| compound | symmetry | functional | remark | result |
|---|---|---|---|---|
| RuPtGa2 | P4/mmm | PET-MAD-S 1.6 (machine-learned potential) | - | isotropic shear modulus μ (Hill approximation) 83.20 GPa; aggregate Young's modulus Y (VRH) 219.2 GPa; elastic stiffness c11 303.4 GPa; elastic stiffness c12 143.2 GPa; elastic stiffness c13 154.1 GPa; elastic stiffness c33 291.7 GPa |
| orthorhombic ordered Zr$_{1.5}$Ti$_{0.5}$Pd | Amm2 | EAM (force field) | doubtful: it relaxed to a cell whose proportions differ from the given one's by over 8% | isotropic shear modulus μ (Hill approximation) 25.88 GPa; aggregate Young's modulus Y (VRH) 72.79 GPa; maximum zone-centre phonon frequency ω$_{max}$ of the modelled cell 214.5 cm-1; energy of mixing ΔE$_{mix}$ (reference states: Zr$_2$Pd and Ti$_2$Pd, both in space group I4/mmm) -38.50 meV/atom; ν (Hill average) 0.406; polycrystalline P-wave velocity 4.697 km s⁻¹ |